Calculated properties

Within GGA-PBEsol, the (110) face of boron antimonide in #216 (9.3-Å-thick slab) (remark: doubtful: it includes the strain energy of another functional's geometry) is found to have a surface energy of 1.38 J/m².
Within LDA, a neutral Ge antisite on the Ti site (Ge_Ti) in Ti2SiGe in #10 ((001) biaxial strain ε = +1.5% (indexed on the ordered crystal's axes), 24 atoms per cell, elemental reference states) (remark: doubtful: it includes the strain energy of another functional's geometry) is found to have a formation enthalpy of 1.69 eV.
Within EAM (force field), the (110) face of WMo4 in #87 (9.9-Å-thick slab) is found to have a surface energy of 2.47 J/m².
The neutral Ge vacancy (V_Ge) in Pt4GeSi in #12 (24-atom supercell, elemental reference states) was studied in GGA-PBEsol, where its formation enthalpy equals 2.38 eV.
Within LDA, BaSr2Sn3O9 in #164 is found to have a ΔE_f of -2.61 eV per atom.
The (001) face of orthorhombic rhodium germanide (9.7-Å-thick slab) was studied in vdW-DF-cx, where its work function φ equals 4.64 eV.
The (100) face of GaB2N3 in #44 (8.2-Å-thick slab) was studied in GGA-PBEsol, where its ionisation energy equals 5.86 eV.
Within GGA-PBEsol, Zn on the In site (Zn_In) in InBSb2 in #115 (dopant: Zn, 12.5%) is found to have a density of electronic states g(E) within roughly 0.4 eV on either side of the Fermi level of 0.190 states/eV per atom.
The (10-11) face of nickel subsulfide in #155 (12.2-Å-thick slab) was studied in GGA-PBE, where its surface energy equals 0.66 J/m².
Within PW91, Cs2HI in P4/mbm (remark: doubtful: it includes the strain energy of another functional's geometry) is found to have a ΔE_f of -0.88 eV per atom.
Within GGA-PBE, N substituting for O (site 2 of 4) in CdZnW2O8 in P2 (12.5% N) (remark: doubtful) is found to have a maximum site-projected spin moment of 0.508 μB.
L10 AgAu was studied in RPBE, where its cell volume per atom equals 18.9 Å^3/atom.
Within SevenNet-l3i5 (machine-learned potential), W2CrMoO12 in P4 is found to have a highest Γ-point phonon frequency of the simulation cell of 1056 cm^-1.
Within r2SCAN+rVV10, Ta substituting for Ti (site 3 of 3) in Ti3VAl2C2 in P3m1 (1 in 12) is found to have a substitution energy of 0.34 eV.
Within PBE+D3(BJ), MoSTe in Pm is found to have a density of electronic states g(E) within roughly 0.4 eV on either side of the Fermi level of 0.379 states/eV per atom.
Na3LiAgCl3Br2 in #44 was studied in PBE0, where its computed bandgap equals 5.06 eV.
lithium disilicate in #37 was studied in HSE06@PBE, where its computed maximum gap around the Fermi energy equals 7.074 eV and its computed ε(lowest unoccupied) − ε(highest occupied) equals 7.074 eV.
Within r²SCAN, the (0001) face of 4H-germanium in #194 (H-passivated thin film, t = 13.2 Å) (remark: doubtful: it includes the strain energy of another functional's geometry) is found to have an E_surf with the bulk solid and H2 molecules as reference states of 0.280 J/m².
The (010) face of MoW5 in #65 (13.5-Å-thick slab) was studied in GGA-PBE, where its mean nearest-neighbour (NN) spacing equals 2.707 Å, its distance between the top and bottom atomic planes of the slab equals 11.12 Å and its smallest interatomic separation equals 2.672 Å.
Within TPSS, neutral interstitial Na (Na_i) in Na2ClBr in #166 (supercell size: 28 atoms) is found to have a computed maximum gap around the Fermi energy of 4.344 eV and a computed ε(lowest unoccupied) − ε(highest occupied) of 0.000 eV.
A nanosheet of PbGeS2 was studied in r²SCAN, where its electron affinity (EA) equals 2.93 eV.
Co on the Pt site (Co_Pt) in SrPdPtAs2 in #67 (1 out of 6) was studied in GGA-PBEsol, where its lattice parameter along the a axis equals 6.224 Å, its unit-cell edge length b equals 6.239 Å, its c equals 9.893 Å, its average distance from the impurity site to the 5 nearest atoms equals 2.333 Å and its relative variation of the volume per atom equals -1.753 %.
Within rev-vdW-DF2, the (11-20) face of HfNbCN in #160 (9.4-Å-thick slab) (remark: doubtful) is found to have a density of electronic states g(E) within roughly 0.2 eV on either side of the Fermi level of 0.287 states/eV per atom.
A nanosheet of PbGeCTe in #156 (1 ML) was studied in rev-vdW-DF2 (remark: doubtful), where its work function φ equals 4.16 eV.